interstitial H in amorphous In-Ga-Zn oxide (In:Ga:Zn = 2:2:1), charge -1, with H bonded to Zn at 1.76 Å, In at 1.83 Å, and 2.23 Å from the nearest O / r2SCAN (remark: a learned potential made the glass; this method's wavenumbers just missed their lab check) / top harmonic frequency among the H vibrations 1594 1/cm / q_Bader(H) -0.44 e